{"compound": "LaCu4In8", "space_group": "I4/mmm", "method": "r2SCAN", "perceptual lightness L*": 88, "CIELAB a* (+ red, − green)": 1, "b* coordinate in CIELAB colour space": 0.00, "chroma in the CIE L*a*b* colour space": 1}
{"compound": "Co₅Hf₄Mg", "space_group": "No. 123", "method": "r2SCAN", "ΔH_f [eV atom⁻¹]": -0.31}
{"compound": "CsAcCoO4", "space_group": "P21/m", "method": "r2SCAN+U", "energy above the ground-state hull [meV per atom]": 74, "ρ [g cm⁻³]": 5.65, "DFT+SOC formation energy [eV atom⁻¹]": -2.115}
{"compound": "Cl₂La₃Si₃", "space_group": "No. 12", "method": "r2SCAN+rVV10", "σ_abs/V for a small spherical nanoparticle in water at λ = 400–700 nm [μm²/μm³]": 14, "σ_abs/V for a small spherical nanoparticle in water at λ = 700–1350 nm [μm²/μm³]": 6.4}